Simulation summary

DFT-HSE06 predicts that O6 Sc2 W1 [P321] has a magnetic moment per atom of 0.00 μB per atom.
DFT-r2SCAN gives Ti₂AuC MAX phase a magnetic moment per atom of 0.00 μB per atom.
r²SCAN+D4 gives HfPo2 [P-3m1] a magnetic moment per atom of 0.00 μB per atom.
DFT-PBEsol gives Ti4V2Ga2Ge4C3 [C2/c] a magnetic moment per atom of 0.00 μB per atom.
DFT-r2SCAN gives Lu3 Ni2 Y3 [Amm2] (remark: the magnetic order is undecided) a magnetic moment per atom of 0.27 μB per atom.
DFT-PBEsol gives C2 La1 N3 Zr4 [R3̄m] a magnetic moment per atom of 0.00 μB per atom.
DFT-r2SCAN gives Sn1 Zr2 [Pnma] a magnetic moment per atom of 0.28 μB per atom.
DFT-r2SCAN gives Ga7 Pd3 [Im3̄m] a magnetic moment per atom of 0.00 μB per atom.
r²SCAN0 gives Ba35ZnO36 [P1] a magnetic moment per atom of 0.00 μB per atom.
DFT-HSE06 gives Hf1 O6 Ti2 [C2/c] a magnetic moment per atom of 0.00 μB per atom.
DFT-r2SCAN gives F1 Gd1 O15 Zr7 [P1] (remark: the magnetic order is undecided) a magnetic moment per atom of 0.29 μB per atom.
DFT-HSE06 gives SrCu16Be7Ge7SiSe32 [P-42m] a magnetic moment per atom of 0.00 μB per atom.
r²SCAN+rVV10 predicts that Cl12 Ge4 H4 N1 Tl3 [P1] has a magnetic moment per atom of 0.00 μB per atom.
DFT-r2SCAN predicts that La1 Ni2 Si2 [I4/mmm] has a magnetic moment per atom of 0.00 μB per atom.
DFT-HSE06 predicts that Ga11 In12 P23 Si2 [P3m1] has a magnetic moment per atom of 0.00 μB per atom.
DFT-r2SCAN predicts that Al2 Ba2 La2 O9 Sr1 [I4/mmm] has a magnetic moment per atom of 0.00 μB per atom.